Computed values

Calculations on FePt3Ni3 in R3m with BEEF-vdW yield a theoretical band-gap energy of 0.00 eV.